Simulation summary

We ran TPSS on Pt<sub>6</sub>Hf<sub>2</sub>B (Fm-3m) (in the Ti<sub>2</sub>Pt<sub>6</sub>B lattice) and found that its electronic DOS in a window of about ±0.2 eV centered on the Fermi energy is 1.033 states/eV per atom.

We ran TPSS on Ga<sub>3</sub>In<sub>3</sub>AsSb<sub>5</sub> (Pmm2) and found that its electronic DOS in a window of about ±0.4 eV centered on the Fermi energy is 0.400 states/eV per atom.